compound & symmetry & case & functional & result \\
\hline
pyrochlore La2Ti2O7 & Fd-3m & +1.5% uniaxial strain along [110] & DFT (LDA) & E(ε) − E(0) 2.238 meV/atom; axial stress under uniaxial loading (tensile positive) 3.794 GPa \\
Ge3SSe2 & I4/mmm, No. 139 & - & DFT (PBEsol) & unit-cell edge length a 3.886 Å; c lattice constant 16.46 Å; density 5.449 g/cm³; mean nearest-neighbor separation 2.703 Å \\
BaHf2O6Sr & P4/mmm, No. 123 & - & PET-OMAD-S (machine-learned potential) & GH 99.20 GPa; Hill Young's modulus EH 247.7 GPa; C11 338.0 GPa; C12 78.07 GPa; C13 76.76 GPa; C33 339.6 GPa \\
SSe7W4 & P3m1, No. 156 & - & GFN1-xTB (tight binding) & volume per atom 18.6 Å³ per atom \\